With r²SCAN, we obtain for TiVB2 (space group Pmc21) (2 + 2 superlattice) an average nearest-neighbor distance around Ti (CN = 7) of 2.331 Å. Calculations on ordered Hf0.5Ti0.5I2.5Br0.5 (space group Cm, No. 8) (1 + 1 superlattice) with rev-vdW-DF2 yield an average nearest-neighbor distance around Ti (CN = 7) of 2.843 Å and an average nearest-neighbor distance around Hf (CN = 7) of 2.868 Å.